Computed values

Crystal, Space group, Case, Theory, Remark, Result
Sr4Al2TaNbO12, P4/mmm, "gap: HSE06, wavelength: 193, period: 100, width: 30, height: 150", an index that was given by hand, with an index that was given by hand, wire-grid PER at 193 nm 46.7 dB; WGP transmittance at 193 nm 27 %; optical constant n of the film at a wavelength of 193 nm 2.25; film extinction coefficient at 193 nm 1.21
orthorhombic ZnTa2O6, -, -, "Meep, on r2SCAN with the gap of HSE06", -, wire-grid PER at 193 nm 37.6 dB; WGP transmittance at 193 nm 16 %
Sr2LuTaS6, P21/c, -, "Meep, on r2SCAN with the gap of HSE06", -, wire-grid PER at 193 nm 37.1 dB; WGP transmittance at 193 nm 25 %
SrGeN2, P21/c, -, "Meep, on r2SCAN with the gap of HSE06", -, wire-grid PER at 193 nm 38.9 dB; WGP transmittance at 193 nm 20 %